DFT results

Formula, Symmetry, Case, Theory, Remark, Result, experiment
monoclinic MoSi₅C₆, Cm, -, RPBE, -, density of states within about 0.4 eV of the Fermi energy 0.265 states/eV per atom, -
MnZnSe2, P3m1, "(11-20) surface, 6.1 Å film", DFT (PBEsol), -, total magnetic moment per atom 1.25 μB/atom, -
trigonal Au₃Cu₂BiIn₂Sn, P3m1, -, PET-OMAD-S (machine-learned potential), doubtful: the cell and its end members may not have kept one structure, mixing enthalpy with respect to P3m1 Au₃Bi₃In₂Sn and P3m1 Au₃Cu₃In₂Sn 13.04 meV atom⁻¹, -
clausthalite (PbSe), -, "(001) surface plane, 6.2 Å thick layer", HSE06 hybrid DFT, -, theoretical minimum vertical band gap 1.958 eV, "bulk PbSe (rocksalt, Fm-3m): smallest direct gap 0.29 eV (300 K, direct)"
trigonal Ga₄Al₂N₅P, P3m1, "neutral N-site vacancy (VN) (site 3 of 5), 36-atom supercell, referenced to the pure elements", DFT-LDA, -, E_form 3.34 eV, -
rhombohedral NaBiS₂ (112̄0), R3̄m, 12.0 Å thick layer, DFT (PBEsol), -, ionization potential (IP) 4.79 eV, -
MoSeTe, P63mc, "sheet, 1 layer", DFT-LDA, doubtful, ionization potential (IP) 5.76 eV, -
orthorhombic Zr₂TaTiSi₈, C222, -, PET-OMat-S (machine-learned potential), -, enthalpy of formation -0.50 eV/atom, -